{"compound": "B2O3", "space_group": "R-3c", "system": "2D form, 2-layer", "method": "r2SCAN+rVV10", "ionization energy [eV]": 7.50}
{"compound": "BaZn2As2", "space_group": "Pnma", "method": "DFT-LDA", "formation energy [eV per atom]": -0.69}
{"compound": "MgAl7", "space_group": "R-3m", "system": "(11-20) surface, 5.8 Å film", "method": "DFT (PBEsol)", "work function [eV]": 4.12}
{"compound": "Al2GaB3N3P3", "space_group": "P-62m", "method": "r2SCAN+rVV10", "energy of mixing from AlBNP and GaBNP in the P-6m2 structure [meV/atom]": -1.136}